Simulation summary

Calculations on the As-Cl pair (As$_{Si}$–Cl$_{i}$) in diamond cubic silicon (spin state with total moment 0 μB for defect charge +2 and 1 μB for defect charge +1) with r2SCAN (remark: one charge is never the lowest (negative U); the pair isn't bound at some charges) yield a configuration-coordinate difference ΔQ between the q = +2 and q = +1 equilibrium geometries of 1.80 amu^½ Å and a maximum displacement of any atom between the q = +2 and q = +1 geometries of 0.25 Å.
With DD-PBE0 on HSE06 geometries, we obtain for the F-Hf pair (F$_{O}$–Hf$_{Si}$) in α-quartz silica (charge 0, spin 1/2, about C1 symmetry, nucleus: Si with 3 O at 1.61 to 1.62 Å, with the most spin) (remark: this charge is never the stable one; the isotropic part lacks core polarization) a ²⁹Si isotropic hyperfine coupling constant of -742 MHz and an axial component b of the ²⁹Si hyperfine tensor (A∥ = a + 2b) of -43.9 MHz.
Calculations on an In atom (bonded to 5 O; to 6 O without the defect; 3.82 Å from the defect) at an O vacancy holding two H (charge 0; as two H on metals; the missing O was bonded to 1 Ga and 3 Zn; nearest metals Zn at 1.7 Å, Zn at 2.0 Å, Ga at 2.3 Å, Zn at 2.9 Å and Ga at 3.2 Å) in amorphous In-Ga-Zn-O (In:Ga:Zn = 1:3:2) with r2SCAN (remark: not checked against measurements; a learned potential made the glass; with the core hole its sign may differ) yield an In 1s binding energy shift without final-state effects, relative to the In average in the defect-free film of -0.12 eV and an initial-state contribution to the In 1s binding energy shift, referenced to the same atom with no defect present of 0.04 eV.
With harmonic transition-state theory on r²SCAN+rVV10//rev-vdW-DF2, we obtain for the reaction MoCl4* + Si* → MoCl3* + SiCl* on Si-terminated Mo3Si(110) precovered with 8.9 Si per nm² (1.35 nm² cell) (remark: the same calculation in rev-vdW-DF2 missed its lab check on clean surfaces' barriers; may be too fast, as any rise to the separated fragments isn't counted) a log10 of the site-normalized forward rate constant in s⁻¹ at unit coverages, 200 °C of 4.9, a log10 of the site-normalized forward rate constant in s⁻¹ at unit coverages, 300 °C of 6.3 and a log10 of the site-normalized forward rate constant in s⁻¹ at unit coverages, 400 °C of 7.3.
Calculations on an In atom (neighbours O at 2.11, 2.12, 2.16 and 2.21 Å; H at 1.92 Å; nearest metal Zn at 2.99 Å; 1.92 Å from the defect) at an O vacancy holding one H (charge 0; as H on metal; the missing O was bonded to 1 In, 1 Ga and 1 Zn; nearest metals In at 2.0 Å, Zn at 2.2 Å, Ga at 2.4 Å, Zn at 3.1 Å and Zn at 3.2 Å) in amorphous In-Ga-Zn-O (In:Ga:Zn = 1:1:2) with HSE06 on r²SCAN geometries (remark: not checked against measurements; a learned potential made the glass; it may ionize in a larger cell; this method's Ga and In couplings were 30 to 70% too small in two measured radicals; the isotropic part lacks core polarization; this form is never the stable one in HSE06) yield a ¹¹⁵In isotropic hyperfine coupling constant of 1742 MHz, an A$_{min}$(¹¹⁵In) (hyperfine principal value of smallest magnitude) of 1707 MHz, an intermediate-magnitude principal value of the ¹¹⁵In hyperfine tensor of 1708 MHz and a principal hyperfine parameter A$_{ii}$ of ¹¹⁵In (largest in magnitude) of 1811 MHz.
With r2SCAN, we obtain for an O atom (bonded to 3 In and 1 Zn; 2.86 Å from the defect) at interstitial H (charge -1; as H on metal; nearest metals In at 1.8 Å, Zn at 2.0 Å, Ga at 2.7 Å, In at 2.8 Å and Zn at 2.9 Å) in amorphous In-Ga-Zn-O (In:Ga:Zn = 3:1:2) (remark: such values missed their lab check; a learned potential made the glass; usually not the lowest form at this charge; includes a lasting rearrangement of the glass) a NQCC C_Q for ¹⁷O of 1.56 MHz and an electric field gradient asymmetry parameter of 0.84.
With r²SCAN on HSE06 geometries, we obtain for Ge on Zr's site next to Sc on Zr's site in monoclinic ZrO2 (P21/c) (charge 0, spin 1/2, about C1 symmetry, nucleus: O with 3 Zr at 2.11 to 2.17 Å and 1 O at 2.16 Å, 2.16 Å from the atom with the most spin) (remark: a lower, rearranged state exists) an oxygen-17 quadrupole coupling constant (QCC) of -5.79 MHz and a Voronoi spin population of the atom of 0.422 electrons.
With PBEsol on HSE06 geometries, we obtain for Co at an interstitial site (Co$_{i}$) in sapphire (alumina) (charge 0, spin 1/2, about C1 symmetry, nucleus: Al with 5 O at 1.81 to 2.22 Å and 1 Co at 2.07 Å, 2.07 Å from the atom with the most spin) (remark: this charge is never the stable one) a ²⁷Al quadrupolar coupling constant of -17.5 MHz and a Voronoi spin population of the atom of -0.039 electrons.
With BEEF-vdW on rescaled rev-vdW-DF2 geometries, we obtain for Mg in place of one Ni atom 4.0 Å below the ferromagnetic Ni(111) surface (remark: the same calculation in rev-vdW-DF2 missed its lab check on pure metals) an incorporation energy of Mg in place of Ni with respect to crystalline Mg and ferromagnetic crystalline Ni of -0.15 eV.
Calculations on Ni at an interstitial site (Ni$_{i}$) in rhombohedral barium titanate with r²SCAN with HSE06 band edges (remark: a lower state may be missing; less sure for a partly filled d or f shell; the host's gap is unsure) yield a (3+/4+) defect level above the top of the valence band of 0.53 eV, a (3+/4+) defect level below the bottom of the conduction band of 3.43 eV, a (2+/3+) defect level above the top of the valence band of 1.01 eV, a (2+/3+) defect level below the bottom of the conduction band of 2.95 eV, a (+/2+) defect level above the top of the valence band of 2.84 eV and a (+/2+) defect level below the bottom of the conduction band of 1.12 eV.
With PBEsol on r²SCAN geometries, we obtain for a recoiling Al atom in AlN (P63mc) (wurtzite structure, bonded to 4 N, 192-atom cell at 0 K, kicked along [-0.52 1 -0.48 0.13], 41° from pointing at a bonded neighbour, on a line that passes 0.4 Å from the Al atom 3.1 Å ahead, one trajectory after a recoil of 61.6 eV) (remark: not checked against measurements) a trajectory maximum of E$_{pot}$ − E$_{pot}$(perfect crystal) of 43.87 eV.
Calculations on an In atom (bonded to 6 O; 3.88 Å from the defect) at an O vacancy (charge 0; the missing O was bonded to 3 In and 1 Ga; nearest metals In at 1.6 Å, In at 2.0 Å, Ga at 2.4 Å, In at 2.4 Å and In at 3.7 Å) in amorphous indium gallium oxide with an atomic In:Ga ratio of 1:1 with r2SCAN (remark: such values missed their lab check, which had only other elements; a learned potential made the glass) yield a ¹¹⁵In NQCC (C_Q) of -78 MHz and an electric field gradient asymmetry parameter of 0.54.